Calculated properties

RPBE//r²SCAN+rVV10 run on bare anatase TiO2(101) surface, etch step *TiCl3 + HCl(g) → *TiCl3-Cl + H (on 1 O) (HCl splitting its H-Cl bond; once the site has reacted with 3 HCl), 1.16 nm² surface cell (remark: not checked against measurements; other bonds change too) finished: reaction energy of the same dissociation from separated reactants to the lowest-energy product found (bonding may differ from the equation) = -0.25 eV
RPBE//r²SCAN+rVV10 run on OH-terminated a-InGaZnO4, 6.9 OH/nm², etch step HF(g) → F (on 1 Ga) + H (on 1 O) (HF splitting its H-F bond, starting over Ga and O), 1.16 nm² surface cell (remark: not checked against measurements; one patch of a glass that a learned potential made; other bonds change too; the surface is metastable, as it has a lower form) finished: reaction energy of the same dissociation from separated reactants to the lowest-energy product found (bonding may differ from the equation) = -1.13 eV